DFT results

crystal & space group & system & functional & remark & low-frequency dielectric constant & experiment \\
\hline
Sr2ZnWO6 & I4/m & - & r2SCAN & - & 28.4 & Sr(Zn0.5W0.5)O3 (alloy, P21/c): static permittivity = 27.5 (ceramic, microwave frequency) \\
Ba2Sr2SbBr5 & Immm & - & r2SCAN & - & 8.4 & - \\
CaB2O4 & Cccm & - & r2SCAN & - & 7.7 & - \\
ordered Cs0.5K0.5NaTe & P-3m1, No. 164 & - & PBEsol & - & 9.4 & - \\
copper indium chloride CuInCl4 & I-4, No. 82 & - & r2SCAN & - & 5.6 & - \\
RbB2NbO6 & R-3, No. 148 & - & r2SCAN & - & 11.4 & - \\
cesium lithium scandium chloride Cs2LiScCl6 & P-3m1, No. 164 & - & PBEsol & - & 8.9 & - \\
strontium palladium oxide SrPdO3 & P63mc, No. 186 & - & PBEsol & - & 15.6 & - \\
BeCdGeSO3 & P1 & - & r2SCAN & - & 9.6 & - \\
CsTiO6I & P312, No. 149 & - & r2SCAN+D3(BJ) & - & 9.3 & - \\
chalcopyrite copper aluminum sulfide & I-42d, No. 122 & - & r2SCAN & - & 7.9 & static permittivity = 7 \\
Rb2PdTeSe & Imm2, No. 44 & - & r2SCAN+D3(BJ)-ATM & - & 9.3 & - \\
wurtzite cadmium sulphide & P63mc, No. 186 & +2% uniaxial strain along [0001], other dimensions held & r2SCAN+D3(BJ)-ATM & - & 9.0 & unstrained CdS (P63mc): static permittivity = 9.12 \\
ordered Al0.5In0.5N & P-4m2, No. 115 & - & SOGGA11 & doubtful & 10.9 & - \\
LaGaSe2 & Pmn21 & - & PBEsol & - & 26.4 & - \\
SbInS3 & R3c, No. 161 & - & PBEsol & doubtful & 35.5 & - \\
scheelite-type lutetium orthovanadate & - & +0.5% biaxial strain in the (110) plane & r2SCAN & - & 16.0 & - \\
yttrium oxybromide & P4/nmm, No. 129 & - & r2SCAN & - & 12.6 & - \\
ordered Mg0.5CdZn0.5SO & Pm, No. 6 & - & PBEsol & doubtful & 10.5 & - \\
gold aluminum selenide AuAlSe2 & P2/c, No. 13 & - & PBEsol & doubtful & 15.3 & - \\
sodium magnesium rhodium hydride NaMgRhH6 & F-43m, No. 216 & - & PBEsol & - & 14.5 & - \\
alpha-Si3N4 & P31c & +6.75% shear strain between [0001] and [11-20] & PBEsol & - & 8.3 & unstrained Si3N4 (α, P31c): static permittivity = 7.68 (CVD, at 35 GHz, density 3.15 g/cm3) \\
yttrium aluminum fluoride YAlF6 & Fm-3m, No. 225 & +3% biaxial strain in the (001) plane, other dimensions held & PBEsol & - & 6.1 & - \\
rubidium sodium gold arsenide RbNaAuAs & Ama2, No. 40 & - & r2SCAN+D4 & - & 18.2 & - \\
beryllium peroxide & Pa-3, No. 205 & - & r2SCAN & - & 15.2 & - \\
Li2BaSnTe2Se2 & Fmm2, No. 42 & on the lattice of Li2SrSnTe2Se2 & PBEsol & doubtful & 12.2 & - \\
barium zincate & Cmcm, No. 63 & - & r2SCAN+D3(BJ)-ATM & - & 16.7 & - \\
Pb2CdS2Se & Cm, No. 8 & +3% biaxial strain in the (001) plane & r2SCAN & - & 43.6 & - \\
ordered MgS0.25Te0.75 & Cm, No. 8 & -1% biaxial strain in the (001) plane & r2SCAN & - & 7.2 & - \\
diamond (carbon) & - & +2.25% shear strain between [001] and [110] & N12 & - & 6.5 & unstrained C (diamond, Fd-3m): static permittivity = 5.68 \\
ordered In0.25Al0.75P0.25As0.75 & Pmm2, No. 25 & -2% uniaxial strain along [010] & r2SCAN & - & 11.0 & - \\
SrSiF & R-3m & - & SOGGA11 & doubtful: it relaxed to a cell whose proportions differ from the given one's by over 8% & 14.7 & - \\